First-principles data

## shorted metal-ferroelectric-metal structure of Pca2_1 Hf0.5Zr0.5O2(001) with N-terminated TiN(111) as top and bottom electrodes, 8 cation planes thick, ordered alloy, rock-salt TiN strained to fit the film, abrupt single-domain model, polarization counted from cubic fluorite, with 1/2 H added for each outermost cation at its top interface, polarized away from the top interface, planes counted from the interface that the polarization points away from
r2SCAN+rVV10 results
remark: not checked against measurements; an electrode reconstructed
out-of-plane polar displacement of cations relative to anions in cation layer 2: 0.43 Å
out-of-plane polar displacement of cations relative to anions in cation layer 3: 0.39 Å
out-of-plane polar displacement of cations relative to anions in cation layer 4: 0.40 Å
out-of-plane polar displacement of cations relative to anions in cation layer 5: 0.40 Å
out-of-plane polar displacement of cations relative to anions in cation layer 6: 0.42 Å
out-of-plane polar displacement of cations relative to anions in cation layer 7: 0.42 Å

## a shorted capacitor of polar (Pca21) HfO2 (001) between Ti-ended TiN(111) electrodes, 8 cation planes thick, rock-salt TiN strained to fit the film, abrupt single-domain model, polarization counted from cubic fluorite, with 1/2 O removed and 1/2 F added for each outermost cation at its top interface, polarized toward the top interface, planes counted from the interface that the polarization points away from
r2SCAN+rVV10 results
remark: not checked against measurements
out-of-plane polar displacement of cations relative to anions in cation layer 2: 0.27 Å
out-of-plane polar displacement of cations relative to anions in cation layer 3: 0.28 Å
out-of-plane polar displacement of cations relative to anions in cation layer 4: 0.28 Å
out-of-plane polar displacement of cations relative to anions in cation layer 5: 0.28 Å
out-of-plane polar displacement of cations relative to anions in cation layer 6: 0.28 Å
out-of-plane polar displacement of cations relative to anions in cation layer 7: 0.28 Å